Computed values

We ran HSE06 on tetragonal Hf2TiO6 in P42/mnm, no. 136 and found that its computed bandgap energy is 4.3 eV. We ran r2SCAN on rhombohedral Fe2Co2Al in R-3m, no. 166 and found that its formation energy from the elements is -0.3 eV per atom. We ran r2SCAN+rVV10 on tetragonal Ru2Ge3 in P-4c2, no. 116 and found that its D_calc is 9.22 g cm⁻³, its energy relative to competing phases is 7 meV per atom and its cohesive energy (E_coh) is 5.45 eV per atom. As measured, Ru2Ge3 (orthorhombic Ru2Ge3 type, Pbcn) has a density of 9.23 g/cm³ (X-ray density). When the (100) facet of tetragonal ordered CdTe0.2S0.8 in I-4m2, no. 119 is calculated with r2SCAN (remark: on (100), C next to Cd, H to S), the r2SCAN dissociative adsorption energy of CH4 (adjacent fragments) is 1.44 eV. We ran r2SCAN on alpha-cristobalite silicon(IV) oxide in P41212, no. 92 and found that its D_calc is 2.32 g cm⁻³, its energy relative to competing phases is 7 meV per atom and its cohesive energy (E_coh) is 6.46 eV per atom. In experiments on it, the density is 2.3 g/cm³ (cristobalite, tetragonal) and the cohesive energy is 6.377 eV per atom (α-cristobalite, 0 K). When tetragonal ScCoC2 in P4/nmm, no. 129 is calculated with r2SCAN+rVV10, the net magnetic moment μ is 0.0 μB per atom. When the (21-31) facet of rhombohedral La3Ir2 in R-3, no. 148 is calculated with PBEsol, the surface energy γ is 0.9 J/m2. When CuBe8Al7Si8N24 in P1 is calculated with r2SCAN, the D_calc is 3.39 g cm⁻³, the energy relative to competing phases is 97 meV per atom and the cohesive energy (E_coh) is 5.72 eV per atom. We ran r2SCAN+rVV10 on the (21-30) facet of hexagonal CaGa5 in P6/mmm, no. 191 and found that its work function φ is 3.9 eV. When the (011) facet of orthorhombic BeGeN2 in C222, no. 21 is calculated with r2SCAN, the VBM depth below vacuum is 6.1 eV. When orthorhombic TaW in Cmmm, no. 65 is calculated with revTPSS, the D_calc is 18.39 g cm⁻³ and the density of states at the Fermi energy is 0.75 per eV per atom. We ran r2SCAN on the (211) facet of cubic DyTl3 in Pm-3m, no. 221 and found that its work function φ is 3.7 eV. We ran r2SCAN+rVV10 on triclinic OsSb16Si16Te47 in P1, no. 1 and found that its formation energy from the elements is -0.1 eV per atom. We ran r2SCAN on orthorhombic Mg2HfIn3 in Cmmm, no. 65 and found that its net magnetic moment μ is 0.0 μB per atom. When orthorhombic Cu5Au in Cmmm, no. 65 is calculated with r2SCAN, the formation energy from the elements is 0.0 eV per atom. We ran r2SCAN+rVV10 on monoclinic C6N4S2Cl2 in P21/c, no. 14 and found that its formation energy from the elements is 0.1 eV per atom.